{"compound": "clean GaAs(110)", "system": "etch step PF3(g) → F (on 1 Ga) + PF2 (on 1 As) (PF3 breaking its P-F bond), 1.35 nm² cell", "method": "r2SCAN+rVV10", "remark": "charges from the smooth valence density", "atoms-in-molecules charge on the reacting gallium atom in the transition structure [e]": 1.01, "atoms-in-molecules charge on the reacting arsenic atom in the transition structure [e]": -0.60, "atoms-in-molecules charge on the reacting phosphorus atom in the transition structure [e]": 1.78, "atoms-in-molecules charge on the reacting fluorine atom in the transition structure [e]": -0.74}